Simulation summary

C vacancy near the interface of SiO2 on 4H-SiC(11-20), distance to interface 2: 3.8 Å, within 4H-SiC, site coordination: 4 Si | DFT-HSE06 (remark: one site in one model; a metastable level; includes a wider rearrangement of the stack; this method missed its lab check) | transition level above valence band of 4H-SiC (0/-1) 3.00 eV | transition level below conduction band of 4H-SiC (0/-1) 0.14 eV | transition level above valence band of amorphous SiO2 (0/-1) 5.12 eV | transition level below conduction band of amorphous SiO2 (0/-1) 2.35 eV
C dangling bond back-bonded to three Si atoms near the Al2O3/4H-SiC(0001) interface, 1.0 Å inside 4H-SiC from interface 2, Al2O3/4H-SiC on the (000-1) C face | DFT-HSE06 (remark: one site in one model; this method failed its lab check) | transition level above valence band of 4H-SiC (0/-1) 1.39 eV